First-principles data

CaZnAl (C2/m) | WC | volume per atom 20.9 Å^3/atom
Sc2MnFeAu8 (I4/mmm, no. 139) | rVV10 (remark: doubtful: it includes the strain energy of another functional's geometry) | formation energy -0.35 eV per atom
Ba4Tl3InBiAs3 (Cm, no. 8) | LDA (remark: doubtful: it includes the strain energy of another functional's geometry) | alloy formation enthalpy from the Cm parent compounds Ba4Tl3InAs4 and Ba4Tl3InBi4 9.509 meV/atom
K2Ca2BiAs (P4mm, no. 99) | r2SCAN | calculated electronic band gap 1.50 eV